{"compound": "trigonal tin scandium selenide (Sn2Sc2Se5)", "space_group": "P-3m1", "method": "rev-vdW-DF2", "density of states within about 0.2 eV of the Fermi energy [states/eV per atom]": 0.077}
{"compound": "Ba2C", "space_group": "P4/nmm", "method": "PBEsol+D3(BJ)", "density of states within about 0.2 eV of the Fermi energy [states/eV per atom]": 1.266}